{"formula": "Ba₂Pd₃AgSb₄", "sg": "P4̄m2", "case": "neutral Hᵢ, 30-atom supercell", "xc": "DFT-r2SCAN", "largest shift of a host atom [Å]": 0.170}
{"formula": "titanium orthosilicate", "sg": "F4̄3m", "case": "neutral Hᵢ, 24-atom supercell", "xc": "DFT-r2SCAN", "largest shift of a host atom [Å]": 0.001}
{"formula": "Ti₂Ni", "sg": "I4/mcm", "case": "neutral Nᵢ, 24-atom supercell", "xc": "DFT-r2SCAN", "largest shift of a host atom [Å]": 0.340}
{"formula": "ZrTiV₂Si₈", "sg": "P1", "case": "neutral Nᵢ, 36-atom supercell", "xc": "DFT-r2SCAN", "largest shift of a host atom [Å]": 0.297}
{"formula": "Ge₄Si₅C₃", "sg": "P3m1", "case": "neutral Ge_C (site 2 of 3), 36-atom supercell", "xc": "DFT-r2SCAN", "largest shift of a host atom [Å]": 0.322}
{"formula": "pseudo-hollandite TlCr₅Se₈", "case": "neutral Tlᵢ, 28-atom supercell", "xc": "DFT-r2SCAN", "largest shift of a host atom [Å]": 1.407}
{"formula": "Co₄AgSe₈", "sg": "I4̄m2", "case": "neutral Seᵢ, 26-atom supercell", "xc": "DFT-r2SCAN", "largest shift of a host atom [Å]": 0.210}
{"formula": "YZrPSe", "sg": "R3m", "case": "neutral Seᵢ, 28-atom supercell", "xc": "DFT-r2SCAN", "largest shift of a host atom [Å]": 0.522}
{"formula": "CaRu2BGe2", "sg": "P4/mmm", "case": "neutral Ca-on-Ru antisite, 24-atom cell", "xc": "DFT-r2SCAN", "largest shift of a host atom [Å]": 0.364}
{"formula": "Y3TiGa12", "sg": "P4/mmm", "case": "neutral Ga interstitial, 32-atom cell", "xc": "DFT-r2SCAN", "largest shift of a host atom [Å]": 2.683}
{"formula": "AgCuF₆", "sg": "P312", "case": "neutral Agᵢ, 24-atom supercell", "xc": "DFT-r2SCAN", "largest shift of a host atom [Å]": 0.157}
{"formula": "Pb₄Sn₃Te₇", "sg": "P1̄", "case": "neutral Oᵢ, 28-atom supercell", "xc": "DFT-PBEsol", "largest shift of a host atom [Å]": 0.588}